{"formula": "AlN, layered hexagonal, buckling suppressed by constraint, cation-site dopants Ca (16.7%) and Zr (16.7%)", "case": "lattice-matched in plane to wurtzite (0001), biaxially strained by +1%, one SQS supercell (Al32Ca8Zr8N48)", "xc": "DFT (LDA)", "remark": "not checked against measurements", "relative energy with respect to the wurtzite film [meV per formula unit]": 205.6}
{"formula": "AlN, layered hexagonal, buckling suppressed by constraint, cation-site dopants Zn (8.33%) and Ti (8.33%)", "case": "lattice-matched in plane to wurtzite (0001), biaxially strained by -2%, one SQS supercell (Al40Zn4Ti4N48)", "xc": "DFT (LDA)", "remark": "not checked against measurements", "relative energy with respect to the wurtzite film [meV per formula unit]": 483.4}
{"formula": "layered hexagonal (held flat) AlN with Zn on 8.33% of the cation sites and Zr on 8.33% of the cation sites", "case": "clamped to the wurtzite phase's (0001) plane at +3% biaxial strain, one quasi-random Al40Zn4Zr4N48 cell", "xc": "r²SCAN+rVV10", "remark": "not checked against measurements", "relative energy with respect to the wurtzite film [meV per formula unit]": 171.9}
{"formula": "AlN, layered hexagonal, buckling suppressed by constraint, cation-site dopants Mg (8.33%) and Ti (8.33%)", "case": "lattice-matched in plane to wurtzite (0001), biaxially strained by -1%, one SQS supercell (Al40Mg4Ti4N48)", "xc": "DFT (r2SCAN)", "remark": "not checked against measurements", "relative energy with respect to the wurtzite film [meV per formula unit]": 400.4}
{"formula": "layered hexagonal (held flat) AlN with Zn on 8.33% of the cation sites and Hf on 8.33% of the cation sites", "case": "clamped to the wurtzite phase's (0001) plane at +3% biaxial strain, one quasi-random Al40Zn4Hf4N48 cell", "xc": "r²SCAN+rVV10", "remark": "not checked against measurements", "relative energy with respect to the wurtzite film [meV per formula unit]": 169.4}
{"formula": "Be-doped layered hexagonal ZnO (8.33% of cation sites, layers held flat)", "case": "lattice-matched in plane to wurtzite (0001), biaxially strained by +1%, one SQS supercell (Zn44Be4O48)", "xc": "r²SCAN+rVV10", "remark": "not checked against measurements", "relative energy with respect to the wurtzite film [meV per formula unit]": 202.1}
{"formula": "AlN, layered hexagonal, buckling suppressed by constraint, cation-site dopants Mg (8.33%) and Si (8.33%)", "case": "lattice-matched in plane to wurtzite (0001), biaxially strained by 0%, one SQS supercell (Al40Mg4Si4N48)", "xc": "r²SCAN+rVV10", "remark": "not checked against measurements", "relative energy with respect to the wurtzite film [meV per formula unit]": 420.6}
{"formula": "layered hexagonal (held flat) GaN with Ca on 8.33% of the cation sites and Si on 8.33% of the cation sites", "case": "clamped to the wurtzite phase's (0001) plane at 0% biaxial strain, one quasi-random Ga40Ca4Si4N48 cell", "xc": "r²SCAN+rVV10", "remark": "not checked against measurements", "relative energy with respect to the wurtzite film [meV per formula unit]": 547.3}